Calculated properties

Q: What does DFT (LDA) give for the (11-20) surface of tungsten dinitride (WN₂) (space group P6₄22, No. 181) (9.7 Å thin film)?
A: The calculated band gap is 0.00 eV.

Task: estimate the DFT (PBEsol) result for the (100) surface of ZrWCoSi2 (space group I-4m2) (7.5 Å film).
Answer: work function 4.62 eV

Q: What does HISS give for a (001) film of BaNiGe (about 8 Å thick (on the ordered crystal's own axes), with Sn for the outermost Ge)?
A: The work function is 4.32 eV.

Task: estimate the r2SCAN+D3(BJ)-ATM result for Sn_As (next to 4 Ga) in ordered In₀.₅Ga₀.₅As₀.₅Sb₀.₅ (space group P-4m2, No. 115) (1-in-8 replacement).
Answer: substitution energy 0.98 eV

Q: What does rVV10 give for S_Br in WOBr₂I₂ (space group C2/m, No. 12) (25% S substitution) (remark: doubtful)?
A: The density of states within about 0.4 eV of the Fermi level is 0.582 states/eV per atom.

Q: What does DFT (r2SCAN) give for Lu_Gd in GdCd₂ (space group P6/mmm, No. 191) (16.7% Lu substitution)?
A: The density of states within about 0.4 eV of the Fermi level is 0.591 states/eV per atom, the spin polarisation near the Fermi level is 16.04 %, the net spin moment of the cell is 38.81 μB and the largest spin moment on one atom is 7.469 μB.

Task: estimate the DFT (PBEsol) result for RbTeS₂ (space group P1, No. 1).
Answer: elastic Debye temperature 141.6 K

Task: estimate the SevenNet-0 (machine-learned potential) result for neutral Fᵢ in Rb₂NaRuF₆ (space group Fm-3m, No. 225) (30-atom supercell, elemental reference states).
Answer: formation energy -1.99 eV

Q: What does BEEF-vdW give for an atomically thin sheet of lead(II) oxide (PbO) (space group Pnma, No. 62) (layer count 1)?
A: The electron affinity is 2.42 eV.

Task: estimate the hybrid DFT (HSE06) result for CoCuAl(100) surface (space group P2₁/m, No. 11) (7.7 Å thin film).
Answer: work function 4.49 eV

Q: What does DFT (r2SCAN) give for Ba₂CN₂Br₂ (space group C2/m, No. 12)?
A: The calculated band gap is 4.33 eV.

Q: What does HISS give for Zr₂VSe₆ (space group R-3, No. 148) (remark: doubtful)?
A: The calculated band gap is 0.61 eV.

Q: What does HISS give for FeCoNi₃ (space group I4mm, No. 107)?
A: The calculated band gap is 0.00 eV.

Task: estimate the hybrid DFT (HSE06) result for TiTa₂WN₄(11-20) surface (space group P3m1, No. 156) (4.3 Å thin film) (remark: doubtful: it includes the strain energy of another functional's geometry).
Answer: surface energy 3.28 J/m2

Q: What does HSEsol give for Pd₂AgCuIn(11-20) surface (space group R3m, No. 160) (8.7 Å thin film)?
A: The calculated band gap is 0.00 eV.

Task: estimate the r2SCAN+D3(BJ) result for Mg_W in scheelite calcium tungstate (1-in-8 replacement).
Answer: substitution energy 9.05 eV

Task: estimate the hybrid DFT (HSE06) result for neutral V_Rh in Hf₂RhAu₃ (space group P4mm, No. 99) (calculated in a cell of 24 atoms).
Answer: density of states within about 0.4 eV of the Fermi level 0.311 states/eV per atom

Q: What does HSEsol give for MgCu₂Se₂(11-20) surface (space group R-3m, No. 166) (7.8 Å thin film)?
A: The electron affinity is 3.85 eV.

Task: estimate the r2SCAN+D3(BJ) result for Cd_Mg in BaMgPdZn (space group R3m, No. 160) (1-in-8 replacement).
Answer: substitution energy -0.02 eV

Q: What does DFT (r2SCAN) give for Mg₃Ni₂In₂(0001) surface (space group R-3m, No. 166) (13.9 Å thin film)?
A: The mean distance to the nearest neighbour is 2.664 Å, the distance between the film's outermost nuclei is 12.52 Å and the shortest distance between two atoms is 2.601 Å.

Q: What does MS0 give for PtCu₂Zn₃ (space group P-3m1, No. 164) (remark: doubtful)?
A: The density of states within about 0.4 eV of the Fermi level is 0.283 states/eV per atom.

Task: estimate the vdW-DF-C09 result for Zn_Mg in barium magnesium fluoride (BaMgF₄) (space group Cmc2₁, No. 36) (1-in-4 replacement) (remark: doubtful: it includes the strain energy of another functional's geometry).
Answer: substitution energy 3.72 eV

Task: estimate the r2SCAN+D3(BJ) result for a sheet of Hf2Pt2S3Se5 (space group Cm) (2 layers) (remark: doubtful).
Answer: electron affinity 5.01 eV

Task: estimate the PET-OMAD-S (machine-learned potential) result for HfTi₃N (space group Amm2, No. 38).
Answer: highest zone-centre vibration of the computed cell 563.4 cm⁻¹

Task: estimate the DFT (PBEsol) result for Ge_O (site 2 of 3) in theta-alumina (1-in-36 replacement).
Answer: net spin moment of the cell 2 μB and largest spin moment on one atom 0.518 μB

Q: What does HISS give for SbGaS2Te (space group Cc)?
A: The calculated smallest direct gap is 1.992 eV and the hole mass (harmonic mean over directions) is 0.368 m_e.

Task: estimate the PBEsol+DMFT result for As_Cu in L12 PdCu₃ (space group Pm-3m, No. 221) (16.7% As substitution).
Answer: largest lasting moment of a d shell in the paramagnet 0.013 μB and largest instantaneous moment of a d shell 0.653 μB

Q: What does DFT (r2SCAN) give for I substituting for Se (site 3 of 3) in La6GeSe5 (space group C2/m) (1 in 15)?
A: The substitution energy is 2.01 eV.

Q: What does r2SCAN+SOC give for neutral V_Pd (site 2 of 3) in Sr₂CaPd₄Sb₃ (space group P-4m2, No. 115) (30-atom supercell, elemental reference states) (remark: doubtful: it includes the strain energy of another functional's geometry)?
A: The formation energy is 0.90 eV.

Q: What does DFT (PBEsol) give for a neutral As vacancy (site 2 of 3) in In8P5As3 (space group P3m1) (48-atom cell) (remark: doubtful)?
A: The net spin moment of the cell is 0.333 μB and the largest spin moment on one atom is 0.030 μB.

Q: What does hybrid DFT (HSE06) give for Fe_Co (site 1 of 2) in Y₅Co₂Si (space group Fmmm, No. 69) (1-in-8 replacement) (remark: doubtful: the cells may be in different spin or electronic states, so their differences needn't come from the stated change)?
A: The substitution energy is -4.12 eV.

Task: estimate the PET-OMat-S (machine-learned potential) result for Ta₄NiPt (space group I422, No. 97).
Answer: bulk modulus 221 GPa